Simulation summary

At the DFT-HSE06 level, Sr2Ca3F10 [R-3m] shows a theoretical band gap of 9.06 eV. At the DFT-HSE06 level, Na2Sr7O8 [P-3m1] shows a theoretical band gap of 4.32 eV. According to DFT-HSE06, tetragonal potassium lithium barium fluoride (KLi2Ba2F7) [I4/mmm, #139] has a theoretical band gap of 8.10 eV. According to DFT-r2SCAN, Lu12Zr10GeSiO42 [P1] has a theoretical band gap of 4.47 eV.